We ran r2SCAN+rVV10 on monoclinic HfO₂, space group P21/c, with Y on 12.5% and W on 6.25% of cation sites (stress-free, one quasi-random Hf26Y4W2O64 cell) and found that its effective coordination number of Y is 6.8, its mean bond length of Y is 2.251 Å, its effective coordination number of Hf is 6.6, its mean bond length of Hf is 2.126 Å, its effective coordination number of W is 6.2 and its mean bond length of W is 1.969 Å.
When the antipolar Pbca phase of HfO₂ with Y substituted on 6.25% of the cation sites and 1.56% of the O sites vacant for charge compensation (clamped to the polar phase's (111) plane at +1% biaxial strain, in its own lowest orientation, one quasi-random Hf30Y2O63 cell) is calculated with r2SCAN+rVV10, the effective coordination number of Y is 6.9, the mean bond length of Y is 2.294 Å, the effective coordination number of Hf is 6.6, the mean bond length of Hf is 2.134 Å, the effective coordination number of O is 3.4 and the mean bond length of O is 2.140 Å.
We ran r2SCAN+rVV10 on tetragonal ZrO₂:Y,V (P42/nmc, 6.25% Y and 6.25% V relative to all cations) (stress-free, one quasi-random Zr28Y2V2O64 cell) and found that its effective coordination number of Y is 7.7, its mean bond length of Y is 2.313 Å, its effective coordination number of Zr is 6.5, its mean bond length of Zr is 2.146 Å, its effective coordination number of V is 4.0 and its mean bond length of V is 1.744 Å.
We ran r2SCAN+rVV10 on Y/V co-doped orthorhombic Pbcn HfO₂ with 9.38% Y and 9.38% V on the cation sites (stress-free, one quasi-random Hf26Y3V3O64 cell) and found that its effective coordination number of Y is 5.6, its mean bond length of Y is 2.222 Å, its effective coordination number of Hf is 5.7, its mean bond length of Hf is 2.076 Å, its effective coordination number of V is 4.8 and its mean bond length of V is 1.837 Å.
When tetragonal HfO₂:Y,P (P42/nmc, 3.12% Y and 3.12% P relative to all cations) (stress-free, one quasi-random Hf30YPO64 cell) is calculated with r2SCAN+rVV10 (remark: the tetragonal cell is distorted, and is tetragonal only on average), the effective coordination number of Y is 7.8, the mean bond length of Y is 2.311 Å, the effective coordination number of Hf is 6.5, the mean bond length of Hf is 2.126 Å, the effective coordination number of P is 4.0 and the mean bond length of P is 1.561 Å.